Simulation summary

Formula  System  Method  Remark  0 K dissociation energy [eV]
dissociation of TaF⁻ into Ta and F⁻ in the gas phase  -  ωB97M-V//ωB97X-D3(BJ)  not checked against measurements; includes a large, rough spin-orbit shift; an atom's spin-orbit lowering may be too small  3.12
the gas-phase dissociation GeOBr2⁻ → GeOBr + Br⁻  -  ωB97M-V//ωB97X-D3(BJ)  not checked against measurements  2.05
gas-phase dissociation pyrazine⁻ → C4H3N2 (SMILES [c]1cnccn1) + H⁻  -  ωB97M-V//ωB97X-D3(BJ)  not checked against measurements; more diffuse functions might bind the anion more; the ion is at best metastable  3.83
dissociation of TeOCl₂⁻ into TeCl₂⁻ and O in the gas phase  -  ωB97M-V//ωB97X-D3(BJ)  not checked against measurements  3.62
unimolecular decomposition of the free HfOF cation to F + HfO⁺  -  ωB97M-V//ωB97X-D3(BJ)  not checked against measurements  5.95
the gas-phase dissociation V(NEtMe)3⁻ → V(NEtMe)2⁻ + NEtMe  -  ωB97M-V//ωB97X-D3(BJ)  not checked against measurements  3.49
gas-phase reaction SiH₃⁻ → SiH₂ + H⁻  -  ωB97M-V//ωB97X-D3(BJ)  not checked against measurements  3.50
OH⁻ loss from WF₂(OH)⁻ to form WF₂ in the gas phase  -  ωB97M-V//ωB97X-D3(BJ)  not checked against measurements; a ground state's spin is unsure  3.55
removal of one neutral SH fragment from the free WCl₅(SH)⁻ ion to leave WCl₅⁻  -  ωB97M-V//ωB97X-D3(BJ)  not checked against measurements; far from the other functionals  1.85
the gas-phase dissociation ZrCp2Me⁻ → ZrCp2⁻ + CH3  -  ωB97M-V//ωB97X-D3(BJ)  not checked against measurements; a ground state's spin is unsure  2.86
the gas-phase dissociation ZrCpBr⁺ → ZrBr⁺ + Cp  -  ωB97M-V//ωB97X-D3(BJ)  not checked against measurements  5.26
gas-phase dissociation SiH2(PMe3)⁺ → SiH(PMe3) + H⁺  -  ωB97M-V//ωB97X-D3(BJ)  not checked against measurements  10.03
gas-phase dissociation Hguan⁺ → CH3CHNC(N(CH3)2)NHCH(CH3)2⁺ + CH3  parent molecule: N,N'-diisopropyl-N'',N''-dimethylguanidine  ωB97M-V//ωB97X-D3(BJ)  not checked against measurements  0.69
the gas-phase dissociation HfCl4(NHMe2)⁻ → HfCl3(NHMe2)⁻ + Cl  -  ωB97M-V//ωB97X-D3(BJ)  not checked against measurements  5.14
dissociation of LiI⁻ into Li and I⁻ in the gas phase  -  ωB97M-V//ωB97X-D3(BJ)  not checked against measurements  1.15
gas-phase dissociation AlCl2(dmp)⁻ → AlCl2 + dmp⁻  dmp: 3-dimethylaminopropyl  ωB97M-V//ωB97X-D3(BJ)  not checked against measurements; the ion is at best metastable; a dipole-bound anion wouldn't show in this basis  4.15